{"compound": "pristine RuAl (110) facet", "system": "surface Ru atom (bonded to H, 6 Al and 4 Ru; level with the adsorbate-free surface's top heavy atom) beside intact adsorbed Ru(EtCp)2, coverage 1.00 per nm²", "method": "RPBE ΔSCF on r2SCAN+rVV10 geometries", "remark": "its lab check passed, but had no case like this; partly dissociated, with a bond stretched by over 18%; at best metastable, as a reacted form is lower", "binding energy offset of the ruthenium 3d5/2 photoemission peak from the substrate's own peak [eV]": -0.06}